Computed values

PBEsol at r2SCAN's lattice run on α-quartz SiO2, N interstitial (N(i)), charge -1, C1 symmetry, local vibrational mode: the only one, mainly a stretch of O-N, in a phonon gap (remark: its lab check passed, but had no case like this) finished: harmonic wavenumber = 997 cm-1
rev-vdW-DF2 run on Si(111), with one H on each top Si atom, band of the antisymmetric C-H stretch of CH3 bonded to Si (6 modes per cell) at the reacting site after the step Si-H* + SiMe3(NMe2) → Si-SiMe3* + HNMe2, 1.2 nm² cell (remark: the product may have lower forms) finished: intensity-weighted band center in the harmonic approximation = 3005 cm-1
rev-vdW-DF2 run on hydroxylated monoclinic HfO2(-111), with 2.3 terminal OH and 2.3 bridging OH per nm², band of the rock of CH3 bonded to Si (mixed with the antisymmetric Si-C stretch of CH3 bonded to Si; the 3rd highest in wavenumber of 3 such; 3 modes per cell) at the reacting site after the step O-H* + SiMe3Cl → O-SiMe3* + HCl, 1.3 nm² cell (remark: such values missed their lab check in r2SCAN+rVV10; the product may have lower forms) finished: intensity-weighted band center in the harmonic approximation = 664 cm-1
rev-vdW-DF2 run on OH/H-terminated Ge(100)-(2×1) (one of each per dimer, all OH on the same side of the dimer row), band of the umbrella of CH3 bonded to N (3 modes per cell) at the reacting site after the step O-H* + Hf(NEtMe)4 → O-Hf(NEtMe)3* + HNEtMe, simulation cell of 1.3 nm² (remark: the product may have lower forms) finished: intensity-weighted band center in the harmonic approximation = 1402 cm-1
r²SCAN run on β-Si3N4, P–C defect pair (P(Si)–C(N)), charge 0, C1 symmetry, local vibrational mode: the highest of 2 (remark: may lie within the host's longitudinal optical band) finished: harmonic wavenumber = 1166 cm-1, harmonic frequency with ¹³C substituted for ¹²C at the defect C atom = 1136 cm-1, ω_harm (²⁸Si → ³⁰Si at one Si 1.77 Å from defect C) = 1165 cm-1
RPBE at r2SCAN's lattice run on 4H-SiC (space group P63mc), Mg on Si's site, 4H polytype, charge -2, C3v symmetry, local vibrational mode: the 3rd highest of 4, mostly of atoms other than the defect's Mg, degenerate, in a phonon gap (remark: its lab check passed, but had no case like this) finished: harmonic wavenumber = 694 cm-1
rev-vdW-DF2 run on hydroxylated α-Al2O3(0001) (15.3 bridging OH/nm²), band of the O-C stretch of CH3 bonded to O (mixed with the bend of OH bonded to two Al and Hf; one mode per cell) at the reacting site after the step O-H* + Hf(MeCp)2Me(OMe) → O-Hf(MeCp)2(OMe)* + CH4, simulation cell of 1.4 nm² (remark: such values missed their lab check in r2SCAN+rVV10; the product may have lower forms) finished: harmonic wavenumber = 1100 cm-1